AlRhNpO6 in P4_2nm, No. 102 by r2SCAN shifted to the HSE06 gap → refractive index at 589 nm (across c) 2.64, refractive index at 589 nm (along c) 2.84